Simulation summary

With rev-vdW-DF2, we obtain for gaseous Mo2O2Cl8 (from the crystal with space group P-1, 1 formula unit per primitive cell) a dipole moment magnitude of 0.00 D, a lowest harmonic frequency of 50 1/cm, an average Mo–O bond length of 1.668 Å and an average Mo–Cl bond length of 2.449 Å.